Simulation summary

Formula  Case  Theory  Remark  Result
underdense amorphous InGaZnO4 of density 5.53 g/cm³  In atom (with a share of the trapped electrons; neighbours O at 2.20, 2.24, 2.26 and 2.34 Å; nearest metal Zn at 2.70 Å; 3.88 Å from the defect) at interstitial H (charge -1; as a hydroxyl; nearest metals In at 2.5 Å, In at 2.7 Å, Ga at 2.9 Å, In at 3.0 Å and Ga at 3.0 Å)  r²SCAN ΔSCF  not checked against measurements; a learned potential made the glass; it may ionize in a larger cell; metals trap two of the electrons, and in HSE06 such forms are almost never as stable as charge +1; without the cell's charged background, about 0.2 eV higher per unit of positive charge  ΔE_B(In 3d) with respect to the pristine-film In average -0.60 eV
a-In-Zn-O (cation ratio In:Zn = 5:1)  In atom (with a share of the trapped electrons; neighbours O at 2.16, 2.19 and 2.25 Å; nearest metal In at 3.01 Å; 1.9 Å from the defect) at an O vacancy (charge 0; the missing O was bonded to 3 In; nearest metals In at 1.9 Å, In at 2.5 Å, In at 2.5 Å, In at 3.1 Å and In at 3.3 Å)  LAK ΔSCF on r²SCAN geometries  not checked against measurements; a learned potential made the glass; it may ionize in a larger cell  ΔE_B(In 3d) with respect to the pristine-film In average -0.34 eV
amorphous InGaZnO_x (In/Ga/Zn molar ratio 3/1/2)  In atom (neighbours O at 2.05, 2.15, 2.16 and 2.30 Å; H at 1.85 Å; nearest metal In at 3.22 Å; 1.85 Å from the defect) at an O vacancy holding two H (charge 0; as two H on metals; the missing O was bonded to 2 In, 1 Ga and 1 Zn; nearest metals In at 2.1 Å, In at 2.1 Å, Ga at 2.3 Å, Zn at 2.8 Å and Ga at 3.3 Å)  LAK ΔSCF on r²SCAN geometries  not checked against measurements; a learned potential made the glass; includes a lasting rearrangement of the glass  ΔE_B(In 3d) with respect to the pristine-film In average 0.10 eV
amorphous In2O3 (a-In2O3)  In atom (neighbours O at 2.12, 2.15, 2.17, 2.17, 2.18 and 2.20 Å; nearest metal In at 3.15 Å; 2.85 Å from the defect) at interstitial H (charge +1; as a hydroxyl; nearest metals In at 2.5 Å, In at 2.6 Å, In at 2.7 Å, In at 2.7 Å and In at 2.7 Å)  HSE06 ΔSCF on r²SCAN geometries  not checked against measurements; a learned potential made the glass; without the cell's charged background, about 0.2 eV higher per unit of positive charge  ΔE_B(In 3d) with respect to the pristine-film In average -0.01 eV
amorphous InGaZnO_x (In/Ga/Zn molar ratio 2/2/1)  In atom (neighbours O at 2.07, 2.08, 2.19, 2.29, 2.31 and 2.34 Å; nearest metal Ga at 3.20 Å), quenched, defect-free, sample ID 1  HSE06 ΔSCF on r²SCAN geometries  not checked against measurements; a learned potential made the glass  ΔE_B(In 3d) with respect to the pristine-film In average 0.15 eV
a-In-Ga-O (cation ratio In:Ga = 1:1)  In atom (neighbours O at 2.08, 2.15, 2.19, 2.21, 2.24 and 2.39 Å; nearest metal In at 3.18 Å; 3.15 Å from the defect) at interstitial H (charge +1; as a hydroxyl; nearest metals Ga at 2.3 Å, Ga at 2.3 Å, Ga at 2.5 Å, Ga at 2.9 Å and In at 3.2 Å)  r²SCAN ΔSCF  not checked against measurements; a learned potential made the glass; without the cell's charged background, about 0.2 eV higher per unit of positive charge  ΔE_B(In 3d) with respect to the pristine-film In average 0.00 eV
amorphous In-Ga-Zn oxide (In:Ga:Zn = 2:3:1)  metal with a share of the trapped electrons at an O vacancy holding one H (charge -1; with two electrons trapped on metals)  HSE06 ΔSCF on r²SCAN geometries  not checked against measurements; a learned potential made the glass; without the cell's charged background, about 0.2 eV higher per unit of positive charge; most sites may ionize in a larger cell; some sites include a lasting rearrangement of the glass; most sites are probably less stable than at charge +1  average In 3d chemical shift at 5 indium sites from the mean indium binding energy in the defect-free film -0.33 eV; In 3d BE shift vs. the defect-free film's In mean (lowest of 5 In sites) -0.77 eV; E_b(In 3d, highest of 5 In sites) − E_b(In 3d, defect-free film mean) 0.22 eV
amorphous In-Ga-Zn oxide (In:Ga:Zn = 1:1:2)  In atom (with a share of the trapped electrons; neighbours O at 2.15, 2.16 and 2.24 Å; nearest metal In at 2.87 Å; 3.95 Å from the defect) at interstitial H (charge -1; as a hydroxyl; nearest metals Zn at 2.5 Å, Zn at 2.6 Å, Ga at 2.9 Å, In at 3.4 Å and Ga at 3.5 Å)  LAK ΔSCF on r²SCAN geometries  not checked against measurements; a learned potential made the glass; metals trap two of the electrons, and in HSE06 such forms are almost never as stable as charge +1; without the cell's charged background, about 0.2 eV higher per unit of positive charge  ΔE_B(In 3d) with respect to the pristine-film In average -0.30 eV
amorphous HfO2 on amorphous InGa3Zn2O8  In atom (bonded to 4 O at 2.09 to 2.36 Å and 1 In at 2.99 Å; 1.9 Å from the defect's centre; 3.5 Å into the amorphous InGa3Zn2O8 from the interface) at an O vacancy (charge 0; 4.1 Å into the amorphous InGa3Zn2O8 from the interface) in a stack  PBEsol ΔSCF on HSE06 geometries  atoms' shifts narrowly missed their lab check; one small model of the interface; includes a wider rearrangement of the stack  In 3d BE shift (reference: mean peak position inside the amorphous InGa3Zn2O8, defect absent) -0.41 eV; initial-state (IS) core-level shift ΔE_IS of In 3d, with the mean binding energy inside the defect-free amorphous InGa3Zn2O8 taken as zero 0.11 eV; ΔBE(In 3d), final-state component, w.r.t. avg. BE inside defect-free a-InGa3Zn2O8 -0.52 eV
amorphous In-Zn oxide (In:Zn = 1:1)  In atom (with a share of the trapped electrons; neighbours O at 2.12, 2.15, 2.20 and 2.33 Å; nearest metal In at 2.95 Å; 5.94 Å from the defect) at interstitial H (charge -1; as a hydroxyl; nearest metals Zn at 2.2 Å, Zn at 2.4 Å, In at 2.6 Å, In at 2.6 Å and In at 2.7 Å)  HSE06 ΔSCF on r²SCAN geometries  not checked against measurements; a learned potential made the glass; metals trap two of the electrons, and in HSE06 such forms are almost never as stable as charge +1; includes a lasting rearrangement of the glass; without the cell's charged background, about 0.2 eV higher per unit of positive charge  ΔE_B(In 3d) with respect to the pristine-film In average -0.06 eV
amorphous In-Ga-Zn oxide (In:Ga:Zn = 1:3:2)  metal with a share of the trapped electrons at interstitial H (charge -1; with two electrons trapped on metals)  HSE06 ΔSCF on r²SCAN geometries  not checked against measurements; a learned potential made the glass; without the cell's charged background, about 0.2 eV higher per unit of positive charge; some sites may ionize in a larger cell; some sites include a lasting rearrangement of the glass; most sites are probably less stable than at charge +1  average In 3d chemical shift at 14 indium sites from the mean indium binding energy in the defect-free film -0.62 eV; In 3d BE shift vs. the defect-free film's In mean (lowest of 14 In sites) -1.05 eV; E_b(In 3d, highest of 14 In sites) − E_b(In 3d, defect-free film mean) -0.28 eV; ΔE_B(In 3d) relative to the In average in the defect-free film (mean of the 5 sites coordinated to 3 O) -0.73 eV; ΔE_B(In 3d) relative to the In average in the defect-free film (mean of the 6 sites coordinated to 4 O) -0.48 eV
amorphous In-Ga oxide (In:Ga = 2:1)  In atom (with a share of the trapped electrons; neighbours O at 2.05, 2.25 and 2.35 Å; H at 2.23 Å; nearest metal In at 2.91 Å; 1.71 Å from the defect) at an O vacancy holding one H (charge -1; as H on metal; the missing O was bonded to 3 In and 1 Ga; nearest metals In at 1.7 Å, Ga at 2.2 Å, In at 2.2 Å, Ga at 2.5 Å and Ga at 3.5 Å)  HSE06 ΔSCF on r²SCAN geometries  not checked against measurements; a learned potential made the glass; metals trap two of the electrons, and in HSE06 such forms are almost never as stable as charge +1; without the cell's charged background, about 0.2 eV higher per unit of positive charge  ΔE_B(In 3d) with respect to the pristine-film In average -0.12 eV
amorphous InGaZnO_x (In/Ga/Zn molar ratio 10/1/1)  In atom (neighbours O at 2.08, 2.12, 2.15, 2.18 and 2.33 Å; nearest metal Zn at 3.05 Å), quenched, defect-free, sample ID 1  HSE06 ΔSCF on r²SCAN geometries  not checked against measurements; a learned potential made the glass  ΔE_B(In 3d) with respect to the pristine-film In average 0.32 eV
ZB InP  germanium-on-phosphorus substitution (Ge_P), charge -1, atom: In with 1 Ge at 2.55 Å and 3 P at 2.58 Å, 2.5 Å from the defect  PBEsol ΔSCF on r²SCAN geometries  such values missed their lab check, which had only other elements; one k-point can split like atoms by about 0.3 eV  ΔBE(In 3d) vs. defect-free bulk -0.56 eV
amorphous In-Ga-Zn oxide (In:Ga:Zn = 2:1:2)  In atom (with a share of the trapped electrons; neighbours O at 2.13, 2.13, 2.27, 2.48 and 2.59 Å; nearest metal Zn at 2.86 Å; 4.5 Å from the defect) at interstitial H (charge -1; as a hydroxyl; nearest metals Zn at 2.4 Å, Ga at 2.5 Å, Ga at 2.6 Å, In at 2.8 Å and Ga at 2.8 Å)  HSE06 ΔSCF on r²SCAN geometries  not checked against measurements; a learned potential made the glass; the structure isn't a minimum in HSE06; it may ionize in a larger cell; metals trap two of the electrons, and in HSE06 such forms are almost never as stable as charge +1; includes a lasting rearrangement of the glass; without the cell's charged background, about 0.2 eV higher per unit of positive charge  ΔE_B(In 3d) with respect to the pristine-film In average -0.62 eV
amorphous InGaZnO_x (In/Ga/Zn molar ratio 2/1/1)  In atom (neighbours O at 2.07, 2.10, 2.15, 2.19 and 2.40 Å; nearest metal Zn at 3.31 Å; 3.0 Å from the defect) at interstitial H (charge +1; as a hydroxyl; nearest metals Zn at 2.3 Å, Zn at 2.3 Å, In at 2.6 Å, Ga at 2.8 Å and In at 3.0 Å)  r²SCAN ΔSCF  not checked against measurements; a learned potential made the glass; without the cell's charged background, about 0.2 eV higher per unit of positive charge  ΔE_B(In 3d) with respect to the pristine-film In average 0.64 eV